Calculated properties

| Crystal | Symmetry | System | Functional | Remark | Result |
|---|---|---|---|---|---|
| 4H-SiC | - | defect pair of As substituting for Si and Be substituting for Si, 4H polytype, charge 0, spin 1/2, on the hexagonal site of Si and the quasi-cubic site of Si, about C1 symmetry, nucleus: C with 1 Be at 1.82 Å and 3 Si at 1.84 to 1.86 Å, 3.2 Å from the atom with the most spin | DFT-HSE06 | - | carbon-13 contact hyperfine coupling 11.0 MHz; axial component b of the carbon-13 hyperfine tensor (A∥ = a + 2b) 5.96 MHz; integrated spin magnetization in the atom's Voronoi volume 0.053 electrons; N<sub>s</sub>↑ − N<sub>s</sub>↓ in the atom's PAW sphere 0.003 electrons; atomic p spin population ρ<sub>p</sub> (PAW sphere) 0.032 electrons |
| C | Fd-3m | Ga on C's site, charge 0, spin 1/2, about C3v symmetry, nucleus: C with 4 C at 1.49 to 1.56 Å, 1.49 Å from the atom with the most spin, mean of 3 alike | PBEsol on HSE06 geometries | - | carbon-13 contact hyperfine coupling -6.72 MHz; axial component b of the carbon-13 hyperfine tensor (A∥ = a + 2b) 2.63 MHz; integrated spin magnetization in the atom's Voronoi volume 0.016 electrons |
| alpha-Al<sub>2</sub>O<sub>3</sub> | R-3c | defect pair of C substituting for O and Zn substituting for Al, charge 0, spin 1/2, about C1 symmetry, nucleus: C with 1 O at 1.57 Å and 3 Al at 1.94 to 2.04 Å, part of the defect and with the most spin | r2SCAN on HSE06 geometries | this charge is never the stable one; in a test radical the isotropic part was over 25% off the all-electron value | carbon-13 contact hyperfine coupling 132 MHz; axial component b of the carbon-13 hyperfine tensor (A∥ = a + 2b) 73.2 MHz |